DFT results

1. SiOCH, modeled as methylated amorphous SiO2 with 2.8 Si-CH3 and 1.4 OH per nm², tricarbonyl(trimethylenemethane)ruthenium adsorbed on a full inhibitor layer of pivalic acid (bound by tBuCOOH + OH* → C5H9O2* + H2O; 0.7 per nm²), 1.45 nm² cell: HSE06-D3(BJ)//r2SCAN+rVV10 (remark: not checked against measurements; one patch of a glass that a learned potential made; the slab may have a lower form) E_ads of the molecule (negative = bound) -0.63 eV